Calculated properties

gas-phase dissociative electron attachment e⁻ + InH(OMe) → InH + OCH3⁻ | PBE0-D3(BJ)//ωB97X-D3(BJ) (remark: not checked against measurements) | 0 K thermochemical threshold energy: 0.36 eV
single V adatom on a free-standing pristine hexagonal SiO2 bilayer | RPBE on r2SCAN+rVV10 geometries (remark: not checked against measurements) | penetration barrier through the sheet from the landing site: 0.81 eV
gaseous Ti(OiPr), name: isopropoxotitanium | ωB97M-V//ωB97X-D3(BJ) (remark: not checked against measurements) | anion VDE: 0.84 eV
amorphous Ga2O3, O atom (bonded to 4 Ga; to 3 Ga without the defect; 2.80 Å from the defect) at interstitial H (charge +1; as a hydroxyl; nearest metals Ga at 2.4 Å, Ga at 2.5 Å, Ga at 2.5 Å, Ga at 2.7 Å and Ga at 2.8 Å) | DFT-r2SCAN (remark: such values missed their lab check; a learned potential made the glass) | C_Q (e²qQ/h) of ¹⁷O: -4.11 MHz | quadrupole asymmetry parameter η: 0.52
process e⁻ + Ru(CO) → Ru⁻ + CO (DEA, gas phase) | r2SCAN-D4//ωB97X-D3(BJ) (remark: not checked against measurements; an atom's spin-orbit lowering may be too small) | 0 K thermochemical threshold energy: 1.58 eV
the gas-phase dissociative ionization e⁻ + LaO → La⁺ + O + 2 e⁻ | ωB97M-V//ωB97X-D3(BJ) (remark: not checked against measurements; unsure, as CCSD(T) disagrees; an atom's spin-orbit lowering may be too small) | 0 K thermochemical threshold energy: 13.22 eV
OH-terminated m-HfO2(-111) (terminal OH: 2.3 nm⁻², bridging OH: 2.3 nm⁻²), C atom (bonded to 2 H, C and S) of intact adsorbed EtSH, adsorbed at a surface density of 0.76 × 10¹⁴ per cm² | r2SCAN on r2SCAN+rVV10 geometries | ground-state QTAIM charge of C: -0.04 e | atoms-in-molecules (AIM) charge on C with the core vacancy present and its charge counted: -1.08 e | gain in QTAIM electron population of the adsorbate due to the core hole (exaggerates the charge transfer): 0.15
α-cristobalite SiO2(101) surface with 4.9 NH2/nm², band of the antisymmetric C-H stretch of CH3 bonded to Si (6 modes per cell) at the reacting site after the step N-H* + SiMe3(NMe2) → N-SiMe3* + HNMe2, cell area 1.6 nm² | r2SCAN+rVV10 (remark: such values missed their lab check in r2SCAN+rVV10; one of several forms of this termination; the product may have lower forms) | ω_harm (lowest mode of the band): 3090 1/cm | harmonic vibrational frequency of the band's highest mode: 3103 1/cm